DFT results

Compound & Symmetry & Case & Functional & Remark & ⁵¹V anisotropic hyperfine coupling constant b (A$_{∥}$ = A$_{iso}$ + 2b) [MHz] \\
\hline
BN & F-43m & vanadium (V, which isn't a vacancy) on B's site, charge +1, spin 1/2, about D2d symmetry, nucleus: V with 4 N at 1.79 Å, part of the defect and with the most spin & r2SCAN on HSE06 geometries & transition-metal guests' couplings missed their lab check; the orbital term is left out, and may be large & -91.4 \\